Within HISS, the (110) facet of LiNbIrAl [F-43m, #216] (film thickness 8.6 Å) is found to have a theoretical electronic band gap of 0.0 eV. Within DFT (PBEsol), the (100) facet of BaLaNO [Pca2_1, #29] (film thickness 11.1 Å) is found to have an E_surf of 0.6 J/m2. A carbon substitutional on arsenic (CAs) (site 1 of 3) in ordered NbAs0.5P0.5 [C2, #5] (x_C = 12.5%) was studied in HSE06 hybrid DFT, where its theoretical HOMO-LUMO gap equals 0.000 eV. Within HSEsol, NaBaSrO6I [F-43m, #216] (remark: doubtful) is found to have a hole effective mass (harmonic mean over directions) of 1.608 m_e. The (100) facet of Ta2NbGe2 [P4/mbm, #127] (film thickness 6.8 Å) was studied in DFT-LDA, where its N(E) within ~0.2 eV of EF equals 0.944 states/eV per atom. In substituting for V in A15 V3Pd [Pm-3n] (1 in 24) was studied in HSE06 hybrid DFT, where its N(E) within ~0.4 eV of EF equals 0.758 states/eV per atom. Within HSE06 hybrid DFT, CsRbH2Br4 [I422, #97] is found to have a volume per atom of 34 Å³/atom. Within SCAN+rVV10, the (100) surface of TaAu5 [C2/m] (11.9 Å film) is found to have a theoretical electronic band gap of 0.0 eV.